Crystal & Symmetry & System & Method & Calculated energy gap [eV] \\
\hline
TiZrThO$_6$ & Cm, no. 8 & +0.8% uniaxial strain along [100] & HSE06 hybrid DFT & 5.01 \\